Formula	Symmetry	Method	Remark	Compression modulus [GPa]
Rb₂SeCl₄Br₂	I4/mmm, tetragonal	PET-OMat-S+D3(BJ) (machine-learned potential)	-	14
Mg₃Ir₂ZnSi₂	P3m1, trigonal	PBEsol	-	126
BaCaSe₂	R3̄m, rhombohedral	r2SCAN	-	44
SnGe₂SiS₈	P4̄, tetragonal	PBEsol	-	20
In₃GaAs₃Sb	R3m, rhombohedral	MACE-MPA-0 (machine-learned potential)	-	50
MgZrRu₄	F4̄3m, cubic	PET-OMat-S (machine-learned potential)	-	194
SrB₂C₂	I4/mcm, tetragonal	PBEsol	-	134
Mg₃HgO₄	P4̄3m, cubic	SevenNet-0 (machine-learned potential)	-	107
InGa₃P₃Sb	Pm, monoclinic	MACE-MPA-0 (machine-learned potential)	-	62
L12-ordered AgCu₃	-	PET-OMAD-S (machine-learned potential)	-	146
Mo4Cr	I4/m	PBEsol	-	277
Zn₂Ni₃Si	R3̄m, rhombohedral	PBEsol	-	173
ZrMoSiGe	Pmm2, orthorhombic	PET-OMAD-S (machine-learned potential)	doubtful: it relaxed to a cell whose proportions differ from the given one's by over 8%	136
Mg₂Cu₆C	Fm3̄m, cubic	PBEsol	-	127
Hg2Zn3S3Te2	Cm	Stillinger-Weber (force field)	-	78
AgHg₂ScSe₄	I4̄2m, tetragonal	SevenNet-l3i5 (machine-learned potential)	-	40
Ni₂PdZn₃	P4/mmm, tetragonal	MACE-MPA-0 (machine-learned potential)	doubtful: the cell is unstable against strain in DFT	136
MgAg₂TiSe₄	I4̄, tetragonal	r2SCAN	-	52
Rh₂Sn₃Pb	Fmm2, orthorhombic	PBEsol	-	118
AgSnF₃	P1, triclinic	PBEsol	-	34
In₅Al₃Sb₈	R3m, rhombohedral	PBEsol	-	46
BaZrF6	Fm-3m	PET-MAD-S 1.6 (machine-learned potential)	-	42
Mg₂RuIn₃	R3̄m, rhombohedral	PBEsol	-	80
Zr₂In	I4/mmm, tetragonal	PET-OMAD-S (machine-learned potential)	-	93
MnPtNi2N	P4/mmm	MACE-MPA-0 (machine-learned potential)	-	201
LaYSc2Au4Si4	C2/m	PET-OMAD-S (machine-learned potential)	-	103
ZnPtAl5	P4/mmm	MACE-MPA-0 (machine-learned potential)	-	93
CdZnAl₄O₈	F4̄3m, cubic	PET-OMAD-S (machine-learned potential)	-	191
Mg₄BiSbN₆	Cm, monoclinic	PET-MAD-S 1.6 (machine-learned potential)	-	114
AlGaSTe₂	Cc, monoclinic	MACE-MPA-0 (machine-learned potential)	-	23
FeRh₃Al₂	P4/mmm, tetragonal	PBEsol	-	216
LuPt₂Al₃	P6/mmm, hexagonal	PET-OMAD-S (machine-learned potential)	-	130